- CrFe₂La₃O₉ [I2₁2₁2₁, No. 24]: r2SCAN+U largest atomic moment 3.93 μB, magnetisation 0.00 T, lead of parallel spins over the best other order -134 meV per magnetic atom
- (011) Cs₂Hg₂I₄Br₂·H₂O surface [Pc, No. 7]: r2SCAN+rVV10 (remark: perhaps lowered by a distortion) surface energy 0.19 J/m²
- GdAg12Cd11ZnGa11Te36 [Cm], (010) surface: r2SCAN+rVV10 surface energy 0.35 J/m²
- RuCaSb [P4/nmm, No. 129]: r2SCAN meta-GGA formation energy -0.63 eV per atom